DFT results

r2SCAN gives YPdSn intermetallic [P-62m, no. 189] a phonon cutoff energy of 24 meV. PBEsol+SOC gives Cu2GeTe3 [Imm2] a phonon cutoff energy of 28 meV.